the aqueous cleavage of the Si-Ge bond of Si(GeH3)(OH)2-GeH3 (a cluster model of SiGe) by water (helped by NH3), 3 further explicit waters, etchant at 1 mol/L, associative path | PBE0-D3(BJ)/SMD//B3LYP-D4 (remark: this method missed its lab check; in ωB97M-V/SMD it lies below a neighboring minimum, so is no barrier from that side) | Gibbs energy of the first transition state relative to the separated reactants (Si-O forms, 25 °C): 54.8 kJ/mol | Gibbs energy of the second transition state relative to the separated reactants (Si-Ge breaks and H transfer, 25 °C): 45.4 kJ/mol
gaseous CuCl(py), name: chloro(pyridine)copper | ωB97M-V//ωB97X-D3(BJ) (remark: not checked against measurements) | vertical electron affinity: 0.52 eV | adiabatic electron affinity: 0.82 eV | anion vertical detachment energy: 0.94 eV
surface-bound IrI2 on IrSi (011) in the b < a < c axis setting, Si-terminated | rev-vdW-DF2 (remark: this method missed its lab check) | formation energy (against Ir(s), HI(g) and H2(g)): -2.35 eV
hexagonal La2O3 in P-3m1, trigonal, C dopant on an O site (C_O), charge -1, spin 1/2, on the O site with 6 La at a mean 2.73 Å, about D3d symmetry, nucleus: O with 4 La at 2.35 to 2.39 Å, 3.2 Å from the atom with the most spin, mean of 6 alike | HSE06 hybrid DFT | isotropic ¹⁷O hyperfine coupling a: -0.77 MHz | axial ¹⁷O hyperfine coupling b (A∥ = a + 2b): -0.96 MHz | quadrupole coupling eQVzz/h of ¹⁷O: 0.13 MHz | field-gradient asymmetry η: 0.60 | net spin on the atom (in its Voronoi cell): 0.009 electrons | net p spin on the atom (in its PAW sphere): 0.002 electrons